TiSi2 (Fddd), Ni diffusion by exchange with a vacancy, replacing silicon, with a silicon-site vacancy as its partner, axes labelled in order of increasing length a, b, c by optB86b-vdW on r2SCAN geometries (remark: not checked against measurements; activation energies built on it missed their lab check) → migration barrier Em (∥ [1-10]) 0.76 eV, upper bound on the 3D migration barrier 0.81 eV, peak energy of the highest impurity–vacancy exchange step, measured from the most strongly bound impurity–vacancy pair 0.61 eV
diffusion of the Si vacancy along the Σ5 (310)[001] symmetric tilt grain boundary in fluorite NiSi2 by r²SCAN (remark: not checked against measurements) → ΔEm ([001]) 1.06 eV, ΔEm ([1-30]) 0.91 eV, minimum migration barrier over directions, relative to the bulk value -0.48 eV, migration barrier in the easiest direction minus the bulk's, plus the segregation energy -0.13 eV
TiAl2 (Cmmm), Al_Ti-V_Ti pair, with lattice parameters ordered a < b by r²SCAN (remark: this method missed its lab check on diffusion in compounds; uses lower magnetic states in which it wasn't relaxed) → migration energy along a 2.29 eV, total activation enthalpy of diffusion along [100], ΔHf + ΔHm, at stoichiometry and 300 °C 4.74 eV, activation energy for migration along [001] 3.09 eV, Ea of diffusion along [001], formation energy included, stoichiometric material at 300 °C 5.54 eV, diffusion barrier along [001] with the lowest metastable state along the pathway as the energy zero 2.95 eV
diffusion of the Al vacancy along the metastable form of the coincidence interface of Al3Sc(111) with N-terminated wurtzite AlN(000-1), 4:13 supercell match, relative rotation 13.9°, with the strain (3.2% and 3.2%) applied to AlN by RPBE (remark: the same calculation in r2SCAN missed its lab check; an idealized interface; the clean interface may be only metastable) → ΔEm ([10-1]) 1.22 eV, ΔEm ([-12-1]) 1.22 eV, minimum migration barrier over directions, relative to the bulk value 0.31 eV, migration barrier in the easiest direction minus the bulk's, plus the segregation energy -0.67 eV